Computed values

## GaAl3P4 (space group P-43m), interstitial Ar, an ordered alloy
DD-RSH-CAM results
distance from the Ar atom to its nearest neighbour, Ga (charge +2): 2.50 Å
distance from the Ar atom to its nearest neighbour, Al (charge 0): 2.50 Å

## SiH3N(CH3)2 + BBr3 → SiH2BrN(CH3)2 + BHBr2 TS (ligand exchange, gas phase), singlet path
ωB97X-D3(BJ) results
magnitude of the imaginary frequency: 127 cm-1
Si-B distance (additional bond between the two reactants): 2.56 Å
Si-B Mayer bond order (additional bond between the two reactants): 0.15
total Hirshfeld charge on the first reactant's atoms: 0.24 e

## hexagonal La2O3 (space group P-3m1, #164), tin on the lanthanum site (Sn_La), charge 0, spin 1/2, about C3v symmetry, nucleus: O with 1 Sn at 2.09 Å and 3 La at 2.46 to 2.56 Å, 2.09 Å from the atom with the most spin, mean of 3 alike
DD-PBE0 on HSE06 geometries results
remark: this charge is never the stable one
isotropic ¹⁷O hyperfine coupling a: -66.8 MHz
axial ¹⁷O hyperfine coupling b (A∥ = a + 2b): -18.5 MHz
quadrupole coupling eQVzz/h of ¹⁷O: -4.01 MHz
net spin on the atom (in its Voronoi cell): 0.121 electrons

## Al(dmap)Cl2 adsorbed on Al-terminated Ni2Al3(10-11), dmap: 1-dimethylamino-2-propoxide
optB88-vdW//rev-vdW-DF2 results
remark: the same calculation in rev-vdW-DF2 missed its lab check on binding energies
harmonic free energy of adsorption at 10 Pa (200 °C): -0.78 eV
harmonic free energy of adsorption at 10 Pa (300 °C): -0.50 eV
harmonic free energy of adsorption at 10 Pa (400 °C): -0.22 eV

## gaseous BMe2(iPr), name: isopropyldimethylborane
binary-encounter-Bethe (BEB) theory on Hartree-Fock orbitals with an ωB97M-V threshold results
remark: this method missed its lab check
peak total electron-impact ionization cross section: 16.0 Å²

## tetragonal HfSiO4 (space group I41/amd, #141), defect pair of a silicon-on-hafnium antisite defect and fluorine on the oxygen site (Si_Hf–F_O), charge +2, spin 1/2, about C1 symmetry, nucleus: Si with 4 O at 1.57 to 1.67 Å, 1.67 Å from the atom with the most spin
HSE06 hybrid DFT results
net spin on the atom (in its Voronoi cell): -0.014 electrons
net s spin on the atom (in its PAW sphere): -0.003 electrons
net p spin on the atom (in its PAW sphere): -0.010 electrons
net d spin on the atom (in its PAW sphere): -0.005 electrons

## zinc-blende GaAs (space group F-43m, #216), defect pair of tellurium on the arsenic site and an arsenic-on-gallium antisite defect (Te_As–As_Ga), charge 0, spin 1/2, about C3v symmetry, nucleus: Te with 3 Ga at 2.63 Å, part of the defect, 3.43 Å from the atom with the most spin
HSE06 hybrid DFT results
remark: the isotropic part lacks core polarization; in a test radical the isotropic part was over 25% off the all-electron value
principal ¹²⁵Te hyperfine value (smallest in size): -31.6 MHz
principal ¹²⁵Te hyperfine value (middle in size): -31.6 MHz
principal ¹²⁵Te hyperfine value (largest in size): -70.0 MHz

## cubic Ge (space group Fd-3m, #227), interstitial Ge at the 90° Shockley partial, Burgers vector 1/6⟨112⟩, line along ⟨110⟩, glide plane (111), core structure: glide set, with the single-period reconstruction, one defect per 16.1 Å of line
r2SCAN meta-GGA results
distance of its best site from the core's centre (charge 0): 3.5 Å
excess Voronoi volume of its best site in the clean core (charge 0): 1.6 %